Calculated properties

crystal; space group; case; functional; remark; result
BaSrCr2O6; Fm-3m; Ta_Cr center, 1/8 substitution; PBEsol; doubtful; "density of states N(E) averaged over approximately EF ± 0.4 eV 0.471 states/eV per atom; spin polarization near EF 15.57 %"
Nb5Se4; I4/m; -; GFN1-xTB (tight binding); -; density of states N(E) averaged over approximately EF ± 0.4 eV 1.434 states/eV per atom
HfTaNb2C4; Cmmm; -; LDA; -; density of states N(E) averaged over approximately EF ± 0.4 eV 0.324 states/eV per atom
V3Al; Pm-3n; -; r2SCAN+rVV10; -; "density of states N(E) averaged over approximately EF ± 0.4 eV 1.184 states/eV per atom; spin polarization near EF -20.91 %; maximum atom-resolved spin moment 0.494 μB"